| crystal | symmetry | case | theory | result |
|---|---|---|---|---|
| MgC₂ | P4₂/mnm, tetragonal | Te_Mg, substituted fraction x = 1/8 | PBEsol | substitution energy 4.8 eV |
| Rb₃NiO₂ | P4₂/mnm, tetragonal | (100) slab, slab thickness = 12.5 Å | HSE06 | largest spin moment on one atom 0.941 μB |